Hf2ZrO6 (space group Pca21) | r2SCAN | theoretical band gap: 4.57 eV
tetragonal yttrium nickel rhodium antimonide Y2NiRhSb2 (space group I-42d) | r2SCAN | density: 7.27 g/cm³ | cohesive energy: 4.92 eV/atom | states at Fermi level: 0.688 per eV per atom
rhombohedral TlFe(CO3)(SeO3) (space group R-3), (0001) surface | r2SCAN+U+rVV10 | surface energy: 0.30 J/m²
hexagonal rubidium lutetium bismuth oxide Rb4Lu3BiO8 (space group P6_3/mmc) | r2SCAN+rVV10 | density: 7.51 g/cm³ | energy above competing phases: 28 meV/atom | cohesive energy: 5.23 eV/atom
orthorhombic calcium cobalt carbide CaCoC2 (space group Amm2), double counting: fixed, kelvin: 600 | r2SCAN+DMFT at 600 K with a fixed double counting | magnetic ions' share of the states at the poorer edge of the gap by DMFT, taken as 0 if there is no gap or a wide band sets it: 0.00 %
(001)-oriented tetragonal manganese iron aluminum silicide Mn2FeAl4Si2 surface (space group I4/mmm), without spin polarization | r2SCAN (remark: may be polar) | surface energy: 1.73 J/m²
CeCuSb (space group P63/mmc) | r2SCAN | volume: 24.1 Å³ per atom
KAgMgTe2 (space group I-4m2) | r2SCAN+rVV10 | net moment: 0.00 μB per atom